Calculated properties

crystal	symmetry	system	functional	remark	result
amorphous Si3N4 with 4.3 NH2 and 4.3 NH per nm²	-	etch step (*N)2SiF2 + H2O(g) → (*N)SiF2(OH) + *NH (H2O breaking the Si-N back bond; once the site has reacted with 1 HF; the site also has a dative bond to *NH), at the Si that starts bonded to F at 1.64, F at 1.68, N at 1.86, N at 1.96 and N at 1.97 Å, whose 1.96 Å bond breaks, 1.16 nm² cell	RPBE//r2SCAN+rVV10	not checked against measurements; its edge-sharing tetrahedra may be unusually reactive; one patch of a glass that a learned potential made; one site of one small amorphous model; other bonds change too; the surface is metastable, as it has a lower form	reaction energy from separated reactants to product -0.63 eV
cubic W	Im-3m	freestanding NW (wire axis ∥ [100], D = 1.01 nm), 16 atoms/cell, 300 K, I ∥ wire axis	PBEsol + non-self-consistent spin-orbit coupling on rescaled r2SCAN geometries	not checked against measurements	G_ball 10.6 G₀; conductance per unit cross-section in the ballistic limit 1.03 ×10¹⁵ S/m²; ballistic conductance per unit area relative to bulk 1.15; relative conductivity σ/σ_bulk (constant-τ approximation, same τ for both) 0.684
nitrogen substituting for oxygen in amorphous indium gallium oxide with In:Ga = 3:1	-	O site, originally CN = 3 with r(O–Ga) = 1.93, 1.93 Å and r(O–In) = 2.13 Å	DFT-r2SCAN	a learned potential made the glass; not checked against measurements, and a related check on crystals missed; one site in one model	energy of reaction of ½N2 with the oxygen vacancy of charge 0 to give a filled site of charge -1 (Fermi level at the bottom of the conduction band, negative if energetically favourable) 0.77 eV; energy of reaction of ½N2 with the oxygen vacancy of charge +2 to give a filled site of charge -1 (Fermi level at the bottom of the conduction band, negative if energetically favourable) 1.98 eV
gas-phase ion-pair formation e⁻ + Ge(OEt)2 → Ge(OEt)⁺ + OEt⁻ + e⁻	-	-	r2SCAN-D4//ωB97X-D3(BJ)	not checked against measurements	0 K thermochemical threshold energy 8.71 eV
Mg/Ta co-substituted ZrO2 (monoclinic, P21/c) with cation fractions of 3.12% and 6.25%, respectively	-	relaxed lattice parameters and positions (zero stress), one Zr29Ta2MgO64 SQS, no configurational averaging	r2SCAN+rVV10	-	monoclinic angle 99.1 degrees; volume per cation 34.73 Å^3
CH3C(CH2)OH on Si-terminated RhSi(011) in the MnP structure, indexed with b < a < c	-	-	RPBE//rev-vdW-DF2	the same calculation in rev-vdW-DF2 missed its lab check	Ead (negative = bound) -0.26 eV; formation energy taking CH4(g), H2O(g) and H2(g) as reference states 3.46 eV
zinc-blende GaSb	F-43m	interstitial Cu	r2SCAN+rVV10	the guest may have taken a host atom's site	nearest-neighbour Cu–Ga distance, charge state -1 2.41 Å
bond-cleaving attack of water, assisted by ethylenediamine (en), on the Si–N bond of the Si3N4 cluster model Si(NH2)3-NH2 in the aqueous phase	-	plus 3 explicit H2O, etchant conc. 1 M, proceeding associatively	ωB97M-V/C-PCM//B3LYP-D4	this method missed its lab check	relative Gibbs energy of the pre-reactive complex (25 °C, separated reactants as zero) 30.9 kJ/mol; Gibbs free energy of the first transition state (Si-O bond formation and H transfer) relative to the separated reactants at 25 °C 68.0 kJ/mol; Gibbs free energy of the first intermediate (adduct) relative to the separated reactants at 25 °C 63.0 kJ/mol; free energy of the hydrogen-transfer transition state TS2 with respect to the isolated reactants at 25 °C 65.9 kJ/mol; free energy of intermediate 2 (an adduct) with respect to the isolated reactants at 25 °C 18.4 kJ/mol; free energy of the third transition state (Si-N bond breaking) with respect to the isolated reactants at 25 °C 19.7 kJ/mol
the reaction TaH3* → TaH2* + H* on Si-terminated TaSi2(10-12)	-	-	optB88-vdW//rev-vdW-DF2	the same calculation in rev-vdW-DF2 missed its lab check; the surface itself rearranges	transition-state energy relative to the adsorbed reactant 0.43 eV
aqueous [Ga(C3H4N2)(H2O)5]³⁺	-	octahedral, singlet, ligand bound by 1 ring N, protonated at ring N; ligand, in any protonation state: imidazole	B3LYP-D4/C-PCM with no outer waters	-	O-H bond distance (most positive H) 0.974 Å; ZPE 527.5 kJ/mol; number of atoms directly bonded to the gallium atom 6
Mo_6 adsorbed on TMS-functionalized α-cristobalite SiO2(101) (2.4 O-TMS and 2.4 OH groups per nm²)	-	minimum-energy configuration found, non-reacted with the surface	r2SCAN+rVV10	this method missed its lab check; may include a change of the surface itself; an atom lies within the surface; rests on an intact structure that is metastable against reacting with the surface	per-atom energy with the bulk metal as zero 3.04 eV; cluster binding energy per atom with respect to atoms in vacuum (> 0 if bound) 2.95 eV; E_frag (4 + 2 atoms, fragments adsorbed) 4.51 eV; E_frag (3 + 3 atoms, fragments adsorbed) 6.24 eV
low-density a-InGaZnO4 model with ρ = 5.24 g·cm⁻³	-	Zn atom (bonded to 5 O; 3.21 Å from the defect) at an O vacancy holding one H (charge -1; as H on metal; the missing O was bonded to 1 Ga and 2 Zn; nearest metals Zn at 1.3 Å, Zn at 1.6 Å, Ga at 1.7 Å, In at 3.1 Å and Zn at 3.5 Å)	HSE06 on r2SCAN geometries	such values missed their lab check; a learned potential made the glass; metals trap two of the electrons, and in HSE06 such forms are almost never as stable as charge +1	C_Q(⁶⁷Zn) -12.2 MHz
gaseous Mo(NtBu)(OH)	-	name: (tert-butylimido)(hydroxo)molybdenum	B2GP-PLYP-D3(BJ)//ωB97X-D3(BJ)	not checked against measurements; spin-contaminated	VIE 7.57 eV; adiabatic IP 6.99 eV; EA (vertical) 0.80 eV; adiabatic electron affinity 0.89 eV; first VDE of the corresponding monoanion 0.90 eV
polar orthorhombic (Pca21) Hf0.5Zr0.5O2 with Ca on 3.12% of the cation sites and compensating vacancies on 1.56% of the O sites	-	ε = 0% (biaxial), (001) film, Zr16Hf15CaO63 SQS supercell, uniform P reversal, oxygen moving across the cation planes via a Pbcm structure	HSE06 on r2SCAN+rVV10 geometries	not checked against measurements	ferroelectric switching barrier 181.4 meV per formula unit
the gas-phase dissociative ionization e⁻ + AsHMe → AsH + CH3⁺ + 2 e⁻	-	-	ωB97M-V//ωB97X-D3(BJ)	not checked against measurements	0 K thermochemical threshold energy 12.25 eV
hydroxylated (-111) surface of monoclinic ZrO2, with 4.5 bridging OH groups per nm²	-	reaction Mo(CO)6 → Mo(CO)5* + CO, supercell area 1.33 nm², p_gas = 10 Pa	transition-state theory on optB88-vdW//r2SCAN+rVV10	r2SCAN+rVV10 missed its lab check on sticking probabilities	kB T² d ln k/dT for the reaction from the adsorbed state at 250 °C 1.00 eV; decadic logarithm of the rate coefficient in s⁻¹ for reaction out of the adsorbed state at 250 °C 3.0; log10(k_−1/s⁻¹) for the reverse step at 250 °C 7.0; log10 γ (γ = reaction probability per collision) at 250 °C -8.1